{"formula": "m-hafnium oxide", "case": "Y-Lu pair (Y_Hf–Lu_Hf), charge -1, spin 1/2, about C1 symmetry, nucleus: O with 1 Hf at 2.10 Å, 1 Lu at 2.24 Å and 1 Y at 2.34 Å, with the most spin", "xc": "HSE06", "remark": "this charge is never the stable one", "isotropic ¹⁷O hyperfine coupling a [MHz]": -42.2, "axial ¹⁷O hyperfine coupling b (A∥ = a + 2b) [MHz]": -122, "quadrupole coupling eQVzz/h of ¹⁷O [MHz]": -15.1, "field-gradient asymmetry η": 0.19, "net spin on the atom (in its Voronoi cell) [electrons]": 0.832, "net s spin on the atom (in its PAW sphere) [electrons]": 0.011}